Ag5Cl2PSe4 [No. 38] was studied in HSE06, where its theoretical electronic band gap equals 1.8 eV.
Within HSE06, C15H18NOP [P21] is found to have a theoretical electronic band gap of 4.1 eV.
Within HSE06, CaYCuAs2 (calcium yttrium copper arsenide) [No. 186] is found to have a theoretical electronic band gap of 0.3 eV.
K3NaBr4 (potassium sodium bromide) [No. 65] was studied in HSE06, where its theoretical electronic band gap equals 5.5 eV.